Calculated properties

PBEsol gives Zr3Mn8Si [#156] (-2.4% axial strain in the [0001] direction) a N(E) within ~0.4 eV of EF of 1.230 states/eV per atom, a degree of spin polarisation around EF of 0.71 %, a maximum atom-resolved spin moment of 0.254 μB, an E_strain of 5.223 meV per atom and a uniaxial stress (tension positive) of -5.020 GPa.